Task: estimate the TASK result for Mo on Al's site near the interface of amorphous Al2O3 on amorphous InGa3Zn2O8 (0.0 Å into the amorphous InGa3Zn2O8 from interface 1, at a site bonded to 5 O) (remark: one site in one model; shallow levels aren't counted).
Answer: preferred charge state for a Fermi level at the valence band top of amorphous InGa3Zn2O8 3 e and q at E_F = E_CBM of amorphous InGa3Zn2O8 1 e

Task: estimate the hybrid DFT (HSE06) result for N on O's site near the interface of amorphous HfO2 on amorphous InGa3Zn2O8 (6.4 Å into the amorphous InGa3Zn2O8 from interface 1, at a site bonded to 2 Ga + 1 In) (remark: one site in one model; shallow levels aren't counted).
Answer: preferred charge state for a Fermi level at the valence band top of amorphous InGa3Zn2O8 1 e and q at E_F = E_CBM of amorphous InGa3Zn2O8 -1 e